Compound, Space group, System, Method, Result
Cu₃ZrO₄, "C2/m, No. 12", -, r2SCAN+U, bulk modulus K 88 GPa
MoAlP, Fdd2, -, DFT (r2SCAN), crystallographic density Dx 6.22 g/cm^3; energy relative to competing phases 194 meV/atom; cohesive energy of the solid 4.61 eV per atom; DOS at the Fermi level 0.23 per eV per atom
Sr3Cu4O8, P21/c, -, r2SCAN+U, E_f -1.75 eV per atom
ScTiN₂, "P4/nmm, No. 129", -, r2SCAN+rVV10, volume per atom 10.3 Å3/atom
ScSbSe3, Pnma, -, r2SCAN+rVV10, volume per atom 26.3 Å3/atom
Li₂Hf₆CON₆, "Fm3̄m, No. 225", -, DFT (r2SCAN), difference in %R between polarizations (λ = 555 nm) 0 points
Na₃CaCrRe₃B₈P₁₆, "R3m, No. 160", temperature: 300, DFT (r2SCAN), "phonon thermal conductivity κph in the direction where it is highest, from the Boltzmann equation with r2SCAN at 300 K 21.74 W/(m·K); isotopically pure average lattice thermal conductivity at 300 K (r2SCAN, BTE) 16.17 W/(m·K); proportion of heat-carrying phonon scattering due to four-phonon interactions in an r2SCAN BTE calculation at 300 K 4.5 %; Λ50 at 300 K (phonon BTE, r2SCAN) 97.4 nm; lattice contribution to the thermal conductivity along a at 300 K (Boltzmann transport, r2SCAN functional) 21.74 W/(m·K); lattice thermal conductivity along the b axis at 300 K (BTE, r2SCAN) 21.74 W/(m·K)"
Sc₂SnSe₄, "R3̄m, No. 166", -, r2SCAN+rVV10, volume per atom 25.1 Å3/atom